{"compound": "InGaZnO₄ in a low-density amorphous state at 5.24 g/cm³", "system": "O atom (bonded to 1 In, 1 Ga and 1 Zn; 3.68 Å from the defect) at interstitial H (charge +1; as a hydroxyl; nearest metals Ga at 2.3 Å, Zn at 2.6 Å, In at 2.6 Å, Zn at 3.1 Å and Zn at 3.4 Å)", "method": "HSE06 on r2SCAN geometries", "remark": "such values missed their lab check; a learned potential made the glass", "quadrupole coupling C_Q of ¹⁷O [MHz]": 4.89}